Simulation summary

crystal  symmetry  system  method  result
HfTiN₂  P4/mmm  +3.6% shear strain between [100] and [001]  PW91  density of states within about 0.2 eV of the Fermi level 0.418 states/eV per atom; mean Fermi velocity 7.156 10⁵ m/s; energy relative to the unstrained cell 5.732 meV/atom; shear stress 4.908 GPa
Sr₂TiNbO₆  P4/mmm  +1.5% uniaxial strain along [100]  GGA-PBEsol  density of states within about 0.2 eV of the Fermi level 0.196 states/eV per atom; energy relative to the unstrained cell 2.613 meV/atom; uniaxial stress, positive in tension 4.628 GPa